Compound  Symmetry  Theory  Result
Pd6InBi  P4/mmm  r²SCAN  ρλ along the worst axis 46.5 ×10⁻¹⁶ Ω m²
Fr2NiBr5  I4mm  HSE06  calculated minimum direct band gap 1.06 eV